Simulation summary

the reaction SiHI* → SiH* + I* on Si-terminated tetragonal WSi2(112); r²SCAN+rVV10//rev-vdW-DF2 (remark: not checked against measurements); reaction energy E_rxn, non-interacting separate adsorbates -0.36 eV
polar o-ZrO₂ with 6.25% of the cations replaced by Gd and 1.56% of the O sites left vacant as compensation, (001) film, +1% biaxial strain, Zr₃₀Gd₂O₆₃ SQS cell, single domain, axis 1 = long axis, axis 3 ∥ P (fluorite reference); r2SCAN (remark: not checked against measurements); C11 291 GPa; C22 362 GPa; C33 365 GPa; C23 121 GPa; C13 93 GPa; C12 105 GPa
reaction VO₂Br⁺(g) → VO₂(g) + Br⁺(g); ωB97M-V//ωB97X-D3(BJ) (remark: not checked against measurements; unsure, as CCSD(T) disagrees); ΔE_diss(0 K) 4.43 eV
rock-salt MgO, (001) film at -2% biaxial strain, space group I4/mmm, pseudocubic axes a ≤ b; LDA (remark: the same calculation in r2SCAN+rVV10 missed its lab check; r2SCAN+rVV10 missed a lab check of how strain shifts anatase's soft mode); frequency of the soft mode polarized along a 481 1/cm; soft-mode wavenumber along b 481 1/cm; soft phonon frequency for polarization along c 362 1/cm; relative contribution of the soft mode to the lattice dielectric constant along a 1; fraction of the b-axis ionic permittivity due to the soft mode 1; fractional soft-mode contribution to ε_ion along c 1
CF4 adsorbed on 4H-SiC(0001), with one OH on each top Si atom, coverage 1.02 per nm², intact; r²SCAN+rVV10 (remark: an idealized termination); shortest non-bonded adsorbate F to surface H distance 2.32 angstrom; largest change in C–F bond distance upon adsorption 0.001 angstrom
uncovered (110) face of tungsten, O atom (in C6H15O3Si; bonded to C and Si, and to W of the surface; one of 2 alike) of reacted Si(OEt)4 (split into C6H15O3Si (on W) and C2H5O (on W)), adsorbate coverage of 0.88 per nm²; PBEsol ΔSCF on r²SCAN+rVV10 geometries (remark: not checked against measurements; other products may be lower); core-level O 1s binding-energy shift (relative to O bonded to C and Si in gaseous Si(OEt)4, after adding the adsorbate-free surface's work function) -0.40 eV
gaseous SiH3(NEtMe), name: (ethylmethylamino)silane; ωB97M-V//ωB97X-D3(BJ); cation relaxation energy (E_relaxed − E_neutral geometry) -0.42 eV
amorphous indium gallium zinc oxide with an atomic ratio of In:Ga:Zn = 3:1:2, O atom (bonded to 2 In, 1 Ga and 1 Zn; to 1 In, 1 Ga and 1 Zn without the defect; 2.36 Å from the defect) at interstitial H (charge +1; as a hydroxyl; nearest metals Zn at 2.5 Å, Ga at 2.5 Å, In at 2.6 Å, In at 2.8 Å and In at 2.9 Å); HSE06 on r²SCAN geometries (remark: such values missed their lab check; a learned potential made the glass); ¹⁷O quadrupole coupling C_Q (eQV_zz/h) 2.71 MHz
dissociative electron attachment to gas-phase VOBr₃ yielding Br⁻ and VOBr₂; PBE0-D3(BJ)//ωB97X-D3(BJ) (remark: not checked against measurements); thermochemical reaction threshold ΔE(0 K) -0.65 eV
the reaction CHC(C)OH* → CHC(C)O* + H* on Ir(211); rev-vdW-DF2 (remark: this method missed its lab check); activation barrier relative to the adsorbed reactant 0.71 eV
gas-phase protolysis MoCp(CO)2(NO) + N2H4 → Mo(NH2NH)(CO)2(NO) + CpH; PW6B95-D3(BJ)//ωB97X-D3(BJ) (remark: the same calculation in ωB97M-V missed its lab check on activation energies; the saddle lies below the separated products); enthalpy barrier at 298 K with respect to the free reactants on the singlet potential energy surface 117.2 kJ/mol
*CH₃C(CH₃)O + *O → *CH₃C(CH₂)O + *OH on Ru(0001); rev-vdW-DF2 (remark: this method missed its lab check; the barrier may be too low, as DFT didn't follow the whole path); barrier height from the separately adsorbed reactants 0.97 eV
theta-alumina, (Hᵢ + Hᵢ) complex, ground-state configuration in each charge state; HSE06 (remark: the pair may not be bound; not checked against measurements); ΔE_form at ε_vol = -1.5% (hydrostatic), q = +2, EF at VBM 106 meV; ΔE_form at ε_vol = +1.5% (hydrostatic), q = +2, EF at VBM -106 meV; strain-induced shift in formation energy under -2% in-plane biaxial strain on (001), q = +2, EF = E_VBM 310 meV; strain-induced shift in formation energy under +2% in-plane biaxial strain on (001), q = +2, EF = E_VBM -263 meV; strain-induced shift in formation energy for charge state q = +2 with EF at the valence band maximum, uniaxial stress along [100], ε = -1% 62 meV; strain-induced shift in formation energy for charge state q = +2 with EF at the valence band maximum, uniaxial stress along [100], ε = +1% -60 meV
the gas-phase dissociative ionization e⁻ + GaH(NMe2) → Ga(NMe2) + H⁺ + 2 e⁻; B2GP-PLYP-D3(BJ)//ωB97X-D3(BJ) (remark: not checked against measurements); thermochemical reaction threshold ΔE(0 K) 14.83 eV
Cu (space group Fm-3m), Zn-C pair (Zn on Cu's site and interstitial C), 108-site supercell, 2.03 Å apart, sharing 4 host neighbours, C beside 5 Cu; RPBE on rescaled r²SCAN geometries (remark: not checked against measurements); binding energy Eb (positive values indicate an attractive interaction) -0.213 eV
gas-phase reaction HfCl3(NiPr2) → HfHCl3 + iPrN=CMe2; CCSD(T)//PBE0-D3(BJ) (remark: not checked against measurements); ΔrH(298 K) 221.1 kJ/mol
Ti-doped polar orthorhombic Hf₀.₅Zr₀.₅O₂ (Pca2₁) with Ti on 12.5% of cation sites, (001) film, 0% biaxial strain, Hf₁₄Zr₁₄Ti₄O₆₄ SQS cell, single domain, axis 1 = long axis, axis 3 ∥ P (fluorite reference); PBEsol (remark: not checked against measurements); C44 80 GPa; C55 74 GPa; C66 117 GPa
Si in place of Hf paired with a vacancy of O at the 180° domain wall on (010) in polar orthorhombic (Pca21) Hf0.5Zr0.5O2, with the tetragonal pattern kept and the polar layers in register, cations ordered in planes that alternate along c, charge 0, defect at (0, 0, 0) and (0.25, -0.25, 0.25) of the non-polar parent's cell, 3-fold O site, one defect per 53 Å² of wall; PBEsol on r²SCAN+rVV10 geometries (remark: not checked against measurements; the defect partly reverses its neighbours); magnitude of the energy change of the defect from one domain to the other 0.344 eV
aqueous cleavage of the Hf-O bond of HfF3-OSi(OH)3 (a cluster model of a silicate of Hf) by water, hydrolysis in pure H₂O, 3 explicit waters in addition to the reactants; ωB97M-V/C-PCM//B3LYP-D4 (remark: this method missed its lab check; no saddle was found, so a constrained structure stands in for it; includes the metal's uptake of water; the metal may hold too few waters; forms with a further bridge, which can be much lower, were left out); ΔG(separated reactants → TS) at 25 °C for Hf–O rupture -31.8 kJ/mol
CH adlayer on Si-terminated RhSi(011), MnP structure type, axes chosen so that b < a < c, supercell area of 1.58 nm²; RPBE//rev-vdW-DF2 (remark: not checked against measurements); average formation energy per adsorbate at a coverage of 0.6 nm⁻², relative to gas-phase CH₄ and H₂ 2.29 eV
an isolated pair of neutral Os and Bi atoms, lowest electronic state found; scalar-relativistic r²SCAN; energy separation of the two lowest-lying electronic configurations found at an internuclear distance of 1.3 Å 0.69 eV; energy separation of the two lowest-lying electronic configurations found at an internuclear distance of 1.4 Å 0.52 eV; energy separation of the two lowest-lying electronic configurations found at an internuclear distance of 1.6 Å 0.25 eV; energy separation of the two lowest-lying electronic configurations found at an internuclear distance of 2 Å 0.75 eV; energy separation of the two lowest-lying electronic configurations found at an internuclear distance of 2.2 Å 0.37 eV; energy separation of the two lowest-lying electronic configurations found at an internuclear distance of 2.4 Å 0.14 eV
gaseous CHF2CHF, name: 1,2,2-trifluoroethyl radical; binary-encounter-Bethe (BEB) theory on Hartree-Fock orbitals with an ωB97M-V threshold (remark: not checked against measurements); total electron impact ionisation cross-section at 10 eV 0.00821 Å²; total electron impact ionisation cross-section at 12 eV 0.111 Å²; total electron impact ionisation cross-section at 15 eV 0.263 Å²; total electron impact ionisation cross-section at 20 eV 0.820 Å²; total electron impact ionisation cross-section at 30 eV 2.73 Å²; total electron impact ionisation cross-section at 50 eV 5.05 Å²
Ta substituting for W in free-standing monolayer 2H-WS₂; rev-vdW-DF2 (remark: not checked against measurements); neutral formation energy from bcc Ta and bcc W -0.42 eV
YCoSi₂ (space group Cmcm, #63), at the r2SCAN equilibrium geometry, lattice constants ordered c < a < b; r²SCAN with spin–orbit coupling + Boltzmann transport with a constant relaxation time (remark: the same calculation in r2SCAN missed its lab check on Hall coefficients for a constant mean free path; so anisotropic that a polycrystal's value can lie far from the mean); ordinary Hall effect (OHE) coefficient in a weak a-axis magnetic field at 295 K (negative for electrons) 2.43 ×10⁻¹⁰ m³/C; 295 K ordinary Hall coeff. (low field, B along b, − for electrons, + for holes) 0.615 ×10⁻¹⁰ m³/C; initial slope dρ_H/dB of the ordinary Hall resistivity at 295 K for B ∥ c (negative if electron-like) 1.40 ×10⁻¹⁰ m³/C; ordinary Hall effect (OHE) coefficient averaged over orientations at 295 K (weak field, negative for electrons) 1.48 ×10⁻¹⁰ m³/C
gaseous Si(allyl)H3, name: (allyl)silane; r²SCAN-D4//ωB97X-D3(BJ) (remark: not checked against measurements); vertical ionization energy 9.18 eV; IE_ad 8.59 eV
gaseous CrF4; ωB97M-V//PBE0-D3(BJ); ΔE(BS singlet − triplet) 59.1 kJ/mol
AlMe2(OiPr) adsorbed on hydroxylated monoclinic HfO2(-111), with 2.3 terminal OH and 2.3 bridging OH per nm², molecularly adsorbed at 0.76 per nm²; r²SCAN+rVV10; total Bader charge summed over the adsorbate atoms, net of nuclear charge 0.20 e; E_vac(after adsorption) − E_vac(before adsorption) -0.04 eV
LaPtSi₂ (space group Cmcm, #63), at the r2SCAN equilibrium geometry, lattice constants ordered c < a < b; HSE06; ballistic-limit conductance per cross-sectional area, current crossing the (001) plane 0.495 ×10¹⁵ S/m²; ballistic-limit conductance per cross-sectional area, current crossing the (100) plane 0.472 ×10¹⁵ S/m²; ballistic-limit conductance per cross-sectional area, current crossing the (010) plane 0.298 ×10¹⁵ S/m²; ballistic-limit conductance per cross-sectional area, current crossing the (110) plane 0.467 ×10¹⁵ S/m²; ballistic-limit conductance per cross-sectional area, current crossing the (101) plane 0.478 ×10¹⁵ S/m²; ballistic-limit conductance per cross-sectional area, current crossing the (011) plane 0.490 ×10¹⁵ S/m²
splitting of adsorbed H₂ into 2 adsorbed hydrogen atoms on the rhodium (111) surface carrying 3.0 PF₃ species per square nanometer, supercell area of 1.01 nm²; r²SCAN+rVV10//rev-vdW-DF2 (remark: not checked against measurements; it may split as it lands; the slab's lower magnetic state isn't used); reaction energy E_rxn, non-interacting separate adsorbates -0.61 eV
(La, Al) co-substituted perovskite SrTiO₃ (1 La on Sr sites and 1 Al on Ti sites per 4 formula units), lowest arrangement found, (110) film at -2% biaxial strain, space group Pm; DD-PBE0 on r²SCAN+rVV10 geometries (remark: not checked against measurements; for one orientation of the dopants; its symmetry isn't settled); computed energy band gap 3.48 eV
h-BN-like Al₀.₇₅Sc₀.₂₅N with 16.7% Ga substitution on the cation sublattice, layers constrained to be planar, epitaxially strained to the (0001) plane of the wurtzite phase at +1% biaxial strain, single Al₂₈Sc₁₂Ga₈N₄₈ SQS; HSE06 on r²SCAN+rVV10 geometries (remark: not checked against measurements); valence-band maximum (VBM) position vs. that of the WZ film, with energies lined up at the anions 1.23 eV; E_CBM − E_CBM(wurtzite film), aligned at the anions -0.37 eV
clean Si-Co-Si trilayer-terminated CoSi₂(111) with adsorbed SiH₃Cl, coverage 0.91 per nm², reacted: split into SiH3 (on Co and Si) and Cl (on Co and Si), 1 Si-Cl bond opened; rev-vdW-DF2 (remark: not checked against measurements; other products may be lower); E_ads for reactive adsorption from the gas phase (negative if exothermic) -1.13 eV